Calculated properties

LiAgS (space group I4/mmm) / SevenNet-0 (machine-learned potential) / volume 23 Å³/atom